Computed values

Compound  Symmetry  System  Functional  Remark  Lowest optical phonon at the zone centre (negative if imaginary) [cm⁻¹]
Au₅ScS₄  P1̄  -  PET-MAD-S 1.6 (machine-learned potential)  -  24.05
Au₄In  I4/m  -  PET-OMAD-S (machine-learned potential)  -  52.90
CS2  P42/mnm  at 6 GPa  r²SCAN+D3(BJ)  -  100.4
Mn₂FeNi₃  P4/mmm  -  PBEsol  -  119.1
K2UO4  Cmmm  -  HSE06  -  68.63
InB₄P₄Sb  Imm2  -  MACE-MPA-0 (machine-learned potential)  -  54.66
RuCu₃Al₄  P4/mmm  -  MACE-MPA-0 (machine-learned potential)  -  42.96
InGeP  Cm  -  PET-OMat-S (machine-learned potential)  -  48.56
Al₂TeSe  P6̄m2  -  PET-OMat-S+D3(BJ) (machine-learned potential)  -  20.11
Mg₆Co₂Ag  P3̄m1  -  MACE-MPA-0 (machine-learned potential)  -  66.08
LaCoIr  Imma  at 20 GPa  BLYP  -  65.10
CBrN  P4/nmm  at p = 0.5 GPa  PET-OMAD-S+D3(BJ) (machine-learned potential)  -  69.10
LiAgF₂  Pmma  -  SevenNet-0 (machine-learned potential)  doubtful: it relaxed to a cell whose proportions differ from the given one's by over 8%  -205.9
TaNbInC  P-3m1  -  HSE06  -  63.74
ZrPt₅Ag₂  I4/mmm  -  PBEsol  -  82.78
CoCu₃  I4/mmm  -  MACE-MPA-0 (machine-learned potential)  -  157.0
RbPuCO5  P63/mmc  -  MACE-MPA-0 (machine-learned potential)  -  37.47
Al₃N₂As  I4̄m2  -  PBEsol  -  130.6
Lu₂O  P3̄m1  -  PBEsol  -  84.25
NiTlTe  C2/m  -  PBEsol  -  50.45
LaMnTiPb₂  I4̄m2  -  r2SCAN  not the ground state; doubtful  26.52
Y₃NbO₇  Pnma  -  MACE-MPA-0 (machine-learned potential)  -  47.38
Ta₂Mo₅  R3̄m  -  EAM (force field)  -  117.2
SrCd₂As₂  P3̄m1  -  SevenNet-0 (machine-learned potential)  -  51.34